r2SCAN meta-GGA gives Zn$_4$IrRh$_3$ (space group P4/mmm) an interband part of Im ε(ω) at a photon energy of 3 eV of 12 and an interband part of Im ε(ω) at a photon energy of 5 eV of 4.5.

r2SCAN meta-GGA gives PtNi$_6$Ca$_3$C$_2$ (space group R$\bar{3}$m) an interband part of Im ε(ω) at a photon energy of 3 eV of 11 and an interband part of Im ε(ω) at a photon energy of 5 eV of 6.6.